Simulation summary

## CdHgZn₂Se₄ in R3m
Stillinger-Weber (force field) results
bulk modulus: 60 GPa

## MgZn₄SSe₄ in I4̄m2, uniaxial strain ∥ [001]: +2%, transverse dimensions constant
optB88-vdW results
E_strain: 2.272 meV per atom
uniaxial normal stress (compression negative): 1.538 GPa

## ScTa₂Ru₃ in P4/mmm
r²SCAN results
DOS within ~0.2 eV of E_F: 0.647 states/eV per atom
Drude plasma energy ħω_p averaged over directions: 3.886 eV
bare in-plane plasma frequency ω_p,ab: 4.458 eV
intraband plasma frequency ω_p (E ∥ c): 2.358 eV
direction-averaged resistivity scaling figure of merit (ρ_0λ): 15.16 10⁻¹⁶ Ω m²
in-plane ρλ product: 11.63 10⁻¹⁶ Ω m²

## Ba₂Sr₂As₂O in I4/mmm
GGA-PBEsol results
heat of formation: -1.67 eV atom⁻¹

## TiGeN₂O in Cc
HSE results
calculated lowest direct bandgap: 4.077 eV

## LaCu₂InO₄ in P3̄m1
HSE results
calculated E_g: 1.61 eV

## WP₂ in C2/m, -3% axial strain in the [100] direction
r²SCAN results
longest P–neighbour distance in the first coordination sphere: 2.706 Å
strain averaged over the two transverse directions: 0.650 %

## Zn3Mg2STe4 in R3m
r²SCAN results
mean atomic volume: 28.6 Å3/atom

## MgSnO₃ in P2₁/m, (001) biaxial strain, ε = +3%
r²SCAN+D3(BJ) results
calculated E_g: 2.25 eV
observed: MgSnO3 (phase not stated): optical gap = 3.38 eV (film, direct allowed, spray-deposited from 1:1 Mg:Sn solution, annealed at 500 C, Tauc plot)

## MgB₂Se₃S in Cm
r²SCAN results
heat of formation: -0.52 eV atom⁻¹

## Ta2Co2Ir3Rh in Fmmm
GGA-PBEsol results
mean atomic volume: 13.7 Å3/atom

## Ca3Ag2Ga in P4/mmm
LDA results
remark: without LO-TO splitting
highest Γ-point phonon frequency: 190 1/cm

## Rb2LiIrBr6 in P-3m1, -1.2% biaxial strain in the (11-20) plane
r²SCAN results
remark: without LO-TO splitting
highest Γ-point phonon frequency: 282 1/cm

## AgCaAsS4 in I-4
mBJ results
calculated E_g: 2.31 eV

## Ag₂InBS₄ in I4̄, (001) biaxial strain, ε = +3%
rMS-RPBEl results
mean atomic volume: 21.0 Å3/atom

## Pt₂IBr₃ in P1
HSE results
calculated E_g: 2.33 eV

## MgZrPtAg in F4̄3m
GGA-PBEsol results
mean atomic volume: 17.6 Å3/atom

## LaPt₂Zn₂ in P4/mmm
GGA-PBEsol results
ρ_0λ along c: 22.37 10⁻¹⁶ Ω m²

## TiAuNiAl in F4̄3m
HSE12s results
DOS within ~0.2 eV of E_F: 0.406 states/eV per atom
average v_F: 5.409 10⁵ m/s

## TiCuB in Cmcm, (001) biaxial strain, ε = -1.5%
r²SCAN+D3(BJ) results
mean atomic volume: 10.4 Å3/atom

## Ti2NbWN2 in P4mm
TM results
heat of formation: -0.59 eV atom⁻¹

## ZrTiNi₂Ge₄ in P4mm, at 10 gigapascals
GGA-PBEsol results
lowest zone-centre optic mode frequency (negative when imaginary): 108.7 1/cm

## Zr₃S₄Te₂ in P3m1
HSE results
DOS within ~0.2 eV of E_F: 0.126 states/eV per atom

## YPt3P in P4mm
r²SCAN+SOC results
mean atomic volume: 17.3 Å3/atom